Simulation summary

At the r2SCAN with HSE06's shift level, amorphous Ge40Te22Se38 (remark: a learned potential made the glass) shows a refractive index at 1550 nm of 3.586. At the r2SCAN+rVV10 level, amorphous Ge30As12Sb13Te45 (remark: a learned potential made the glass) shows a density of 5.514 g/cm³, a Young's modulus of 26.8 GPa, a mean coordination of 2.89, a mean bond length of 2.691 Å and a formation energy of 0.0602 eV/atom. At the DFT-r2SCAN level, amorphous Si0.85Al0.15O0.733N0.794 (remark: a learned potential made the glass) shows a static dielectric constant of 7.35. At the DFT-r2SCAN level, amorphous Si67B28P5 oxide (remark: a learned potential made the glass) shows a static dielectric constant of 3.75. At the DFT-r2SCAN level, amorphous (SnO2)0.7(SiO2)0.3 (remark: a learned potential made the glass) shows a static dielectric constant of 12.0. According to r2SCAN with HSE06's shift, amorphous Zr43Ti38Nb19 oxide (remark: a learned potential made the glass) has a theoretical Tauc gap of 4.20 eV and a refractive index at 633 nm of 2.284. At the r2SCAN+rVV10 level, amorphous Sn38Ga26In20Zn16 oxide (remark: a learned potential made the glass) shows a density of 6.296 g/cm³, a Young's modulus of 121 GPa, a mean coordination of the cations of 5.38, a mean bond length of 2.047 Å and a formation energy of -1.80 eV/atom. According to a learned potential, amorphous Sb17Te83 has a density of 6.062 g/cm³, a number density of 28.84 atoms/nm³ and a mean coordination of 3.016.